- Si, Se–Te complex (Se_Si–Te_Si), total magnetic moment 0 μB for q = +2 and 1 μB for q = +1: hybrid DFT (HSE06) (remark: such values missed their lab check) Franck–Condon shift dFC in charge state +2, from the geometry of charge state +1 0.04 eV, Huang–Rhys factor S for relaxation in charge state +2 from the geometry of charge state +1 2.1, energy of the effective phonon mode at charge +2, 1D configuration coordinate for the +2/+1 transition 18 meV, Franck–Condon shift dFC in charge state +1, from the geometry of charge state +2 0.03 eV, Huang–Rhys factor S for relaxation in charge state +1 from the geometry of charge state +2 2.0, energy of the effective phonon mode at charge +1, 1D configuration coordinate for the +2/+1 transition 18 meV
- β-Si₃N₄, Ge–Hf complex (Ge_Si–Hf_Si), spin magnetic moments of 1 and 0 μB in charge states -1 and -2, respectively, metastable in charge state -2: hybrid DFT (HSE06) (remark: one charge is never the lowest (negative U); such values missed their lab check) Franck–Condon shift dFC in charge state -1, from the geometry of charge state -2 1.60 eV, Huang–Rhys factor S for relaxation in charge state -1 from the geometry of charge state -2 32, energy of the effective phonon mode at charge -1, 1D configuration coordinate for the -1/-2 transition 46 meV, Franck–Condon shift dFC in charge state -2, from the geometry of charge state -1 1.19 eV, Huang–Rhys factor S for relaxation in charge state -2 from the geometry of charge state -1 21, energy of the effective phonon mode at charge -2, 1D configuration coordinate for the -1/-2 transition 50 meV
- ordered Hf₀.₅Zr₀.₅O₂ in Pc, F–H complex (F_O–Hᵢ), 1Hf+2Zr-coordinated O site (mean 2.11 Å), net spin polarization 0 μB in the 0 charge state and 1 μB in the -1 charge state: DD-r²SCAN (remark: one charge is never the lowest (negative U); such values missed their lab check) Franck–Condon shift dFC in charge state 0, from the geometry of charge state -1 0.93 eV, Huang–Rhys factor S for relaxation in charge state 0 from the geometry of charge state -1 27, energy of the effective phonon mode at charge 0, 1D configuration coordinate for the 0/-1 transition 27 meV, energy of the effective phonon mode at charge -1, 1D configuration coordinate for the 0/-1 transition 27 meV
- wurtzite AlN in P63mc, Si on Al's site next to a vacancy of N, net spin 1 μB at charge +1 and 0 μB at charge 0: DD-r²SCAN (remark: such values missed their lab check) Franck–Condon shift dFC in charge state +1, from the geometry of charge state 0 0.83 eV, Huang–Rhys factor S for relaxation in charge state +1 from the geometry of charge state 0 14, energy of the effective phonon mode at charge +1, 1D configuration coordinate for the +1/0 transition 50 meV, Franck–Condon shift dFC in charge state 0, from the geometry of charge state +1 0.80 eV, Huang–Rhys factor S for relaxation in charge state 0 from the geometry of charge state +1 13, energy of the effective phonon mode at charge 0, 1D configuration coordinate for the +1/0 transition 52 meV